Simulation summary

| crystal | case | theory | remark | result |
|---|---|---|---|---|
| wurtzite CoO(0001) with 5.7 bridging OH per nm² (a model of cobalt's native oxide) | reaction O-H* + Ru(tmm)(CO)3 → O-Ru(CO)3(tmm·H)* (Ru(tmm)(CO)3 = tricarbonyl(trimethylenemethane)ruthenium), 1.40 nm² cell, gas at 10 Pa | transition-state theory on rev-vdW-DF2//r2SCAN+rVV10 | this method missed its lab check on sticking probabilities; the product can fall back, so it assumes a further step that takes 1 s; the saddle may be that of another motion; this method nearly closes the oxide's gap; with estimated vibrations | log10 of the net rate per site in s⁻¹, ignoring competing reactions (150 °C) -10.7; log10 of the net rate per site in s⁻¹, ignoring competing reactions (250 °C) -11.3; log10 of the net rate per site in s⁻¹, ignoring competing reactions (350 °C) -11.7; log10 of the net rate per site in s⁻¹, ignoring competing reactions (450 °C) -12.0 |
| surface reaction BH₃_ads → BH₂_ads + H_ads on Mo(110) with 10.7 × 10¹⁴ cm⁻² of preadsorbed O | 1.12 nm² surface supercell | r2SCAN+rVV10//rev-vdW-DF2 | the same calculation in rev-vdW-DF2 missed its lab check on clean surfaces' barriers; the layer has a lower arrangement that the search missed; the barrier may be far too high, as the path may not begin at the reactant's lowest pose; the layer rearranges into a higher form than its reference, and a lower one may exist; the barrier may be too low, as DFT didn't follow the whole path; any barrier to entering the layer is left out | energy of the transition state relative to the gas-phase reactant -1.46 eV |
| Cl substituting for Al at the metastable form of the coincidence interface of Al3Sc(111) with N-terminated wurtzite AlN(000-1) | one solute atom per 1.16 nm², matched at 4:13 surface cells, rotated by 13.9°, AlN strained by 3.2% and 3.2% | r²SCAN | not checked against measurements; an idealized interface, with no sites tried inside the AlN; the clean interface may be only metastable; the fracture surfaces are metastable; the conductor would break within itself first; includes a transfer of charge that parted faces wouldn't have | free-surface segregation energy from a substitutional site in bulk Al3Sc (negative if bound) (solute on the AlN fracture surface) -2.13 eV |
| ZB GaN containing 8.33% calcium and 8.33% silicon (cation basis) | no applied stress, one SQS realization with cell contents Ga₄₀Ca₄Si₄N₄₈ | DFT-LDA | not checked against measurements | energy relative to the wurtzite phase -6.6 meV per formula unit |